Simulation summary

tetragonal VNi$_{3}$ in I4/mmm, on the lattice of TaNi3; GGA-PBEsol (remark: doubtful: the average over energy may be far from the value at the Fermi level itself, and can even change the other way); density of states within about 0.2 eV of the Fermi level 0.761 states/eV per atom